[r²SCAN+rVV10] Zn/Zr co-substituted AlN in the layered hexagonal phase, kept flat, with cation-site fractions of 12.5% and 12.5%, respectively, cell and ions relaxed to zero stress, single Al36Zn6Zr6N48 SQS cell: ECN of N = 4.3, mean bond distance of N to its bonded neighbours = 1.977 Å
[r²SCAN+rVV10] Ga-doped rocksalt Al0.83Sc0.17N with 33.3% of the cation sites substituted, cell and ions relaxed to zero stress, single Al24Ga16Sc8N48 SQS cell: ECN of N = 5.9, mean bond distance of N to its bonded neighbours = 2.084 Å
[r²SCAN+rVV10] layered hexagonal phase of Al0.67Sc0.33N with a gallium cation fraction of 8.33%, constrained to stay flat, -2% biaxial strain relative to the wurtzite phase's (0001) plane, one Al28Sc16Ga4N48 SQS cell: ECN of N = 3.2, mean bond distance of N to its bonded neighbours = 1.855 Å
[r²SCAN+rVV10] Ga-doped rocksalt Al0.75Sc0.25N with 33.3% of the cation sites substituted, cell and ions relaxed to zero stress, single Al20Ga16Sc12N48 SQS cell: ECN of N = 5.8, mean bond distance of N to its bonded neighbours = 2.103 Å
[r²SCAN+rVV10] layered hexagonal (held flat) GaN with Zn on 25% of the cation sites and Zr on 25% of the cation sites, stress-free, one quasi-random Ga24Zn12Zr12N48 cell: ECN of N = 3.9, mean bond distance of N to its bonded neighbours = 2.026 Å
[r²SCAN+rVV10] wurtzite GaN with 2.08% Li and 4.17% Si on the cation sublattice, cell and ions relaxed to zero stress, single Ga45Si2LiN48 SQS cell: ECN of N = 3.9, mean bond distance of N to its bonded neighbours = 1.932 Å
[r²SCAN+rVV10] Ca/Zr co-substituted GaN in the layered hexagonal phase, kept flat, with cation-site fractions of 25% and 25%, respectively, cell and ions relaxed to zero stress, single Ga24Ca12Zr12N48 SQS cell: ECN of N = 3.7, mean bond distance of N to its bonded neighbours = 2.074 Å
[r²SCAN+rVV10] layered hexagonal phase of Al0.83Sc0.17N with an indium cation fraction of 2.08%, constrained to stay flat, cell and ions relaxed to zero stress, single Al39Sc8InN48 SQS cell: ECN of N = 4.6, mean bond distance of N to its bonded neighbours = 1.983 Å
[r²SCAN+rVV10] NaCl-type Al0.67Sc0.33N with Si on 18.8% of cation sites, compensated by 6.25% cation-site vacancies, cell and ions relaxed to zero stress, single Al20Sc16Si9N48 SQS cell: ECN of N = 4.6, mean bond distance of N to its bonded neighbours = 2.016 Å
[r²SCAN+rVV10] Zn/V co-doped rocksalt AlN with 4.17% Zn and 2.08% V on the cation sites, cell and ions relaxed to zero stress, single Al45Zn2VN48 SQS cell: ECN of N = 5.9, mean bond distance of N to its bonded neighbours = 2.022 Å
[r²SCAN+rVV10] wurtzite Al0.75Sc0.25N doped with Si (12.5% of cation sites), charge-compensated by cation vacancies (4.17% of cation sites), cell and ions relaxed to zero stress, single Al28Sc12Si6N48 SQS cell: ECN of N = 3.4, mean bond distance of N to its bonded neighbours = 1.892 Å
[r²SCAN+rVV10] wurtzite AlN with 12.5% Li and 12.5% V on the cation sublattice, cell and ions relaxed to zero stress, single Al36Li6V6N48 SQS cell: ECN of N = 3.8, mean bond distance of N to its bonded neighbours = 1.885 Å